First-principles data

perovskite-structured RbTaO₃, stress-free, space group Amm2, pseudocubic axes a ≤ b ≤ c by r2SCAN+rVV10 (remark: one mode may be slightly unstable) => cell length a 4.018 Å, lattice parameter b 4.035 Å, lattice parameter c 4.040 Å, V/Z 65.50 Å³
alpha-GaN, gallium antisite on the nitrogen site, charge -1, spin 1/2, about Cs symmetry, nucleus: Ga with 3 N at 1.93 to 1.96 Å and 1 Ga at 2.26 Å, 2.26 Å from the atom with the most spin by PBEsol on HSE06 geometries (remark: the isotropic part lacks core polarization) => Fermi contact term for ⁶⁹Ga 548 MHz, b(⁶⁹Ga) (axial hf term, A∥ = a + 2b) 51.1 MHz
a-InGaZnO₄ at a low density of 5.53 g/cm³, In atom (neighbours O at 2.12, 2.15 and 2.17 Å; H at 1.78 Å; nearest metal Ga at 3.34 Å; 1.78 Å from the defect) at an O vacancy holding one H (charge 0; as H on metal; the missing O was bonded to 4 In; nearest metals In at 2.1 Å, In at 2.2 Å, In at 2.6 Å, In at 2.7 Å and Ga at 3.6 Å) by LAK on r2SCAN geometries (remark: not checked against measurements; a learned potential made the glass; the isotropic part lacks core polarization; this form is never the stable one in HSE06) => ¹¹⁵In isotropic hyperfine coupling constant 635 MHz, ¹¹⁵In A-tensor principal value (smallest by absolute value) 566 MHz, intermediate-magnitude principal value of the ¹¹⁵In hyperfine tensor 567 MHz, largest-magnitude principal value of the ¹¹⁵In hyperfine tensor 773 MHz
HfF4(100), reaction Hf* + 4 F* + 3 Sn(acac)2(g) → Hf vacancy + HfF(acac)3(g) + 3 SnF(acac)(g) at a top Hf atom (originally bonded to 6 F), 1.52 nm² cell by HSE06-D3(BJ)//r2SCAN+rVV10 (remark: r2SCAN+rVV10 missed its lab check on which materials etch) => energy of the overall reaction per atom removed 2.30 eV
rock salt SY [Fm3̄m], (110) single crystal, in-plane transport perpendicular to [11̄0], fully diffuse surface scattering (p = 0) by r2SCAN + a Boltzmann size-effect model (remark: not checked against measurements; its bulk resistivity comes from a calculation that missed its lab check) => 295 K resistivity of a 5 nm-thick film 31.3 μΩ-cm, 295 K resistivity of a 10 nm-thick film 27.3 μΩ-cm, 295 K resistivity of a 20 nm-thick film 25.4 μΩ-cm
amorphous Zn₂SiO₄ network, reaction Si-O + H2O → Si-OH + H-O of one molecule with one Si-O bond, for a representative 1.62 Å bond between the Si under attack (bound to 4 O) and the leaving-group O (bound to 1 Si and 2 Zn, at 120° and 141° to the bond) by PBE0-D3(BJ) on r2SCAN+rVV10 geometries (remark: barely checked against measurements; a learned potential made the glass; other bonds change too; probably about 0.2 eV too low, to judge by coupled cluster on molecules; the search is unsure in glasses with a metal; the highest of 2 saddles; the attacked bond doesn't fully break) => relative TS energy ΔETS (w.r.t. the gas-phase reactant and guest-free glass) 0.77 eV
one Mo atom on free-standing graphene with a divacancy, at the transition state for passing through by r2SCAN+rVV10 => perpendicular distance from the mid-plane of the sheet 0.15 Å, QTAIM charge of Mo 1.54 e, atomic moment of molybdenum by Hirshfeld analysis 1.72 μ_B, total spin moment of the cell 2 μ_B, distance of closest approach between Mo and C atoms 1.92 Å, E_def of the sheet 3.25 eV
Al₀.₇₅Sc₀.₂₅N in the NaCl (B1) structure with 12.5% hafnium on the metal sites and compensating metal vacancies on 4.17% of them, fully relaxed, single Al₂₈Sc₁₂Hf₆N₄₈ SQS by r2SCAN+rVV10 (remark: the same calculation in HSE06 missed its lab check) => theoretical VBM–CBM gap (counting any defect levels) 1.0 eV
SiCl3I adsorbed on Ru/Si-terminated CsCl-type RuSi(110) by rev-vdW-DF2 (remark: this method missed its lab check) => binding energy to the surface (negative if bound) -0.74 eV, formation energy referenced to gas-phase HCl, SiH₄, HI and H₂ -3.74 eV
diamond cubic Si [Fd-3m], vacancy of Si next to interstitial O, in its lowest form at each charge by DFT-HSE06 => minimum principal component of the elastic dipole tensor, charge state +1, Fermi level at the valence band maximum (positive for expansion) -11.5 eV, median eigenvalue of Pij for q = +1 and EF = Ev (positive = lattice expansion) -0.3 eV, most positive principal value of the elastic dipole tensor for charge state +1, Fermi level pinned at the VBM (positive for an expansive defect) 3.5 eV
amorphous 5:1:6 indium-gallium-zinc oxide, Zn atom (bonded to 4 O; 3.79 Å from the defect) at interstitial H (charge -1; as H on metal; nearest metals In at 2.1 Å, In at 2.2 Å, In at 2.2 Å, In at 2.9 Å and Zn at 2.9 Å) by DFT-r2SCAN (remark: such values missed their lab check; a learned potential made the glass; usually not the lowest form at this charge) => C_Q (e²qQ/h) of ⁶⁷Zn 16.6 MHz, ηQ 0.42
amorphous In-Ga oxide (In:Ga = 1:1), O atom (bonded to 2 In and 1 Ga; 3.52 Å from the defect) at an O vacancy holding one H (charge -1; as H on metal; the missing O was bonded to 3 In; nearest metals In at 1.7 Å, In at 1.9 Å, In at 2.4 Å, Ga at 3.4 Å and In at 3.4 Å) by DFT-r2SCAN (remark: not checked against measurements; a learned potential made the glass; metals trap two of the electrons, and in HSE06 such forms are almost never as stable as charge +1; without the cell's charged background, about 0.2 eV higher per unit of positive charge; with the core hole its sign may differ) => O 1s binding energy shift in the initial-state approximation, relative to the O mean in the pristine film -0.58 eV, initial-state O 1s core-level binding energy shift relative to the same atom in the defect-free structure -0.13 eV
amorphous Si3N4 with 4.3 NH2 and 4.3 NH per nm², reaction N-H* + HfCp2Me2 → N-Hf(C5H5)2Me* + CH4 (HfCp2Me2 = bis(cyclopentadienyl)dimethylhafnium) at a full inhibitor layer of acetylacetone (enol) (bound by Hacac + NH2* → C5H7O2* + NH3; 3.4 per nm²), less one molecule per cell,, 1.16 nm² cell by ωB97M-V//r2SCAN+rVV10 (remark: not checked against measurements; its edge-sharing tetrahedra may be unusually reactive; one patch of a glass that a learned potential made; the slab has a lower form) => saddle-point energy relative to the isolated reactants 1.77 eV, ETS − EIS, with the adsorbed state as initial state (IS) 2.71 eV, change in transition-state energy due to the inhibitor (inhibited − uninhibited, most favorable site on each) 1.63 eV, adsorbed-product state energy with respect to the isolated reactants 0.09 eV, reaction energy between isolated reactants and isolated products -0.79 eV
the reaction MoH2Cp2* → MoH2(Cp)* + (Cp)* on Mo(110) precovered with 11.4 O per nm², 1.75 nm² cell by RPBE//rev-vdW-DF2 (remark: the layer has a lower arrangement that the search missed; the barrier may be far too high, as the path may not begin at the reactant's lowest pose; the clean surface was searched harder than the layer; it binds differently on the clean surface) => transition-state energy relative to that on the clean surface, both referenced to the gas phase 4.90 eV
short-circuited Zr(0001)/wurtzite Al₀.₇₅Sc₀.₂₅N(0001)/Zr(0001) capacitor, 8-cation-layer film, minority cations ordered in zigzag chains, hcp-Zr electrodes strained to the film lattice, monodomain by LDA on r2SCAN+rVV10 geometries (remark: not checked against measurements; an interface reacted) => out-of-plane electric field in the film (negative when opposite to the polarization) 4.6 MV/cm
HfO₄Zr [Pc], vacancy-vacancy pair (Vac_O–Vac_O), polar orthorhombic phase, Hf and Zr in alternate (001) planes, charge +1, spin 1/2, on the O site with 1 Hf and 2 Zr at a mean 2.11 Å and the O site with 2 Hf and 2 Zr at a mean 2.19 Å, about C1 symmetry, nucleus: Hf with 6 O at 2.03 to 2.24 Å, 3.91 Å from the atom with the most spin by PBEsol on HSE06 geometries => site spin magnetisation (Voronoi-cell integration) 0.172 electrons
Ni adatom on free-standing monolayer phosphorene by DFT-HSE06 (remark: such values missed their lab check) => E(1+/0) - E_VBM 0.31 eV, E_CBM - E(1+/0) 1.29 eV, CTL (+1/0) w.r.t. vacuum -5.15 eV
low quartz (O₂Si), vacancy-sulfur pair (Vac_O–S_O), total spin moment of 1 μB in the -1 charge state and 0 μB in the -2 charge state, with a metastable structure in the -1 charge state by DFT-r2SCAN (remark: the same atoms are lower as another defect; it has rearranged away from the named sites; from an extrapolated curve; such values missed their lab check) => E_rel (q = -2, from the q = -1 geometry) 2.03 eV
Rh(111) with a terrace O density of 1.0 per nm², etch step *Rh + *O → RhO(g) (the Rh is an adatom, and takes O from the terrace), 0.99 nm² supercell by RPBE//r2SCAN+rVV10 (remark: not checked against measurements; its electronic state is in doubt; r2SCAN+rVV10's magnetism here may be an artefact; the open-shell product is less sure) => maximum energy climb along the path through desorption, from any state to a later one 3.27 eV
aqueous [FeF(H2O)5]⁺, octahedral, quintet by ωB97M-V/SMD//B3LYP-D4 with no outer waters => Fe-F bond order (Wiberg) 0.30, Fe–OH2 Wiberg bond index 0.14
gaseous Fe(CO)4, name: tetracarbonyliron by binary-encounter-Bethe (BEB) theory on Hartree-Fock orbitals with an ωB97M-V threshold (remark: not checked against measurements; Hartree-Fock's electronic state may differ from DFT's; a ground state's spin is unsure) => peak value of the total electron ionisation cross-section Q_ion 12.6 Å², electron energy E_max at peak ionization cross section 104 eV
SiO2 on the polar faces of 4H-SiC, C atom (bonded to 4 Si at 1.86 to 1.91 Å; 2.2 Å from the defect's centre; 3.8 Å into the 4H-SiC from the interface at the Si face (0001) of 4H-SiC) at interstitial H (charge -1; 2.5 Å into the 4H-SiC from the interface at the Si face (0001) of 4H-SiC) in a stack by r2SCAN ΔSCF on HSE06 geometries (remark: atoms' shifts narrowly missed their lab check; one small model of the interface) => C 1s chemical shift relative to the same atom in the absence of the defect -0.74 eV
N_O in amorphous In-Ga-Zn-O (In:Ga:Zn = 1:3:2), O site originally coordinated by Ga (1.89 Å) and three Zn (1.99, 1.99 and 2.00 Å) by DD-PBE0 (remark: a learned potential made the glass; not checked against measurements, and a related check on crystals missed; a single hole may be bound too weakly; one site in one model) => correlation energy U including structural relaxation -0.54 eV
gas-phase reaction SnCl4(thf) → SnCl4 + THF, thf: tetrahydrofuran by CCSD(T)//PBE0-D3(BJ) (remark: not checked against measurements) => BDE_298 52.4 kJ mol⁻¹
amorphous 2:1:1 indium-gallium-zinc oxide, O atom (bonded to 2 In and 1 Ga at 1.83 to 2.16 Å) (the lower in coupling of 2 such), quenched sample no. 5, free of defects by LAK on r2SCAN geometries (remark: such values missed their lab check; a learned potential made the glass) => ¹⁷O NMR quadrupolar coupling parameter C_Q 4.66 MHz
bond-breaking step that turns adsorbed SiCl₃F into adsorbed SiCl₃ plus fluorine adatom on Ni/Si-terminated NiSi(111) by r2SCAN+rVV10//rev-vdW-DF2 (remark: the same calculation in rev-vdW-DF2 missed its lab check; the path may rise further; only an estimate, as no saddle converged) => activation barrier relative to the adsorbed reactant 1.11 eV, saddle-point energy with respect to the gaseous reactant 0.69 eV
amorphous 10:1:1 indium-gallium-zinc oxide, O atom (of a hydroxyl; neighbours In at 2.10 Å (which has 6 O), In at 2.20 Å (6 O), In at 2.27 Å (6 O); H at 1.037 Å; 1.04 Å from the defect) at interstitial H (charge +1; as a hydroxyl; nearest metals In at 2.5 Å, In at 2.6 Å, In at 2.8 Å, In at 2.9 Å and In at 2.9 Å) by r2SCAN with a full core hole (remark: such values missed their lab check; a learned potential made the glass; the structure isn't a minimum in HSE06; includes a lasting rearrangement of the glass) => O K-edge XAS onset shift vs. the same atom in the defect-free structure 1.07 eV, O K-edge XAS centroid shift vs. the same atom in the defect-free structure 0.84 eV
Fe adatom on a freestanding 2H-WSe₂ monolayer by r2SCAN+rVV10 (remark: not checked against measurements) => binding energy of the free neutral atom to the sheet (positive if bound) 1.29 eV
formation of [Ga(C₆H₅N₃)(H₂O)₅]³⁺ from [Ga(H₂O)₆]³⁺ and C₆H₅N₃ in water with loss of H₂O, ligand, in any protonation state: benzotriazole by ωB97M-V/SMD//B3LYP-D4 with 12 explicit outer waters (remark: this method missed its lab check; the method's mean absolute error on like measurements is 1.8 log units) => base-10 logarithm of the binding constant K at 25 °C -1.7, standard molar Gibbs energy of reaction at 25 °C 9.4 kJ mol⁻¹
H-transfer step from adsorbed CCHCH₂CHCCH₂CH₂CHO to the Ru(0001) surface, CCHCH₂CHCCH₂CH₂CHO* → CCHCH₂CCCH₂CH₂CHO* + H* by optB88-vdW//rev-vdW-DF2 (remark: the same calculation in rev-vdW-DF2 missed its lab check) => activation barrier relative to the adsorbed reactant 0.14 eV
gaseous Co(SiH3)(CO)3, name: tricarbonyl(silyl)cobalt by ωB97M-V//ωB97X-D3(BJ) => ΔE(singlet → triplet) excluding zero-point energy 0.33 eV
aqueous acid attack by H₃O⁺ on cluster-modeled InAs (InCl₂(H₂O)-AsH₂) with hydrolytic In-As bond rupture, 3 additional explicit water molecules, 1 M etchant, hydrolysis by LC-ωPBE-D3(BJ)/SMD//B3LYP-D4 (remark: this method missed its lab check; includes the metal's uptake of water; the metal may hold too few waters) => Gibbs free energy of association of the separated reactants into the reactant complex at 25 °C 30.2 kJ mol⁻¹, G(TS1) − G(separated reactants) for H transfer at 25 °C 60.6 kJ mol⁻¹, ΔG(intermediate) vs. separated reactants (bond intact, no new ligand on the metal except H2O, 25 °C) 4.9 kJ mol⁻¹, Gibbs free energy change from the separated reactants to the product complex at 25 °C 12.7 kJ mol⁻¹